the intermediate in the aqueous cleavage of the Si-O bond of SiF-O at a corner of the cage Si4O6, whose other corners bear H (a cluster model of SiO2) by OH⁻ (3 further explicit waters, etchant at 1 mol/L, associative path; at this point: adduct) was studied in ωB97M-V/SMD//B3LYP-D4, where its Wiberg bond order (WBO) of the silicon–oxygen bond to the leaving group equals 0.61, its intrinsic atomic orbital partial charge on the central silicon atom equals 1.90 e and its charge of the departing O atom in the intrinsic atomic orbital basis equals -1.01 e.
Within rev-vdW-DF2//r2SCAN+rVV10, Hf(NEt2)4 adsorbed on amorphous HfO2 with 6.7 OH per nm² (coverage 0.42 per nm², reacted: HfC16H41N4 (with H from the surface, on O)) (remark: not checked against measurements; one small patch, and a learned potential made the glass; other products may be lower) is found to have an energy of reactive adsorption from the gas phase, negative for exothermic adsorption of -1.65 eV.
Within r2SCAN meta-GGA, Lu-substituted InGaZnO4 (R3m, 25% of the Zn sublattice, 3.1×10²¹ cm⁻³) (host crystal with unmixed Ga and Zn layers at its undoped r2SCAN lattice constants, regularly spaced neutral dopants, without spin-orbit effects) (remark: the same calculation in HSE06 missed its lab check) is found to have a computed energy gap change of the dopant-free host with an equal number of excess electrons in a homogeneous neutralizing background of -0.003 eV, an increase in the optical gap ΔE_g,opt (undoped host, equal electron density in jellium) of 1.999 eV, an electron optical mass in the jellium-doped pure host at equal carrier density of 0.656 m₀ and a bare free-carrier plasmon energy of the impurity-free host with the same number of added electrons in jellium of 2.54 eV.
Within rev-vdW-DF2, the splitting of surface-bound Si3H8 into surface-bound SiH3SiH2SiH2 and H on the Ni/Si-terminated (111) face of NiSi already carrying 2.6 adsorbed silicon atoms per square nanometer (lateral cell area: 1.16 nm²) (remark: not checked against measurements) is found to have an energy of reaction with all species adsorbed separately of -0.79 eV.